DFT results

Formula & Case & Functional & Remark & NQCC C_Q for Ga-71 [MHz] & η (EFG) \\
\hline
low-density a-InGaZnO$_4$ (ρ = 5.53 g/cm³) & Ga atom (bonded to 4 O; 2.82 Å from the defect) at an O vacancy holding one H (charge -1; as H on metal; the missing O was bonded to 1 In, 1 Ga and 1 Zn; nearest metals Zn at 1.8 Å, In at 2.4 Å, Ga at 2.8 Å, In at 2.9 Å and Zn at 3.0 Å) & r²SCAN & such values missed their lab check; a learned potential made the glass; metals trap two of the electrons, and in HSE06 such forms are almost never as stable as charge +1; includes a lasting rearrangement of the glass & 24.5 & 0.65 \\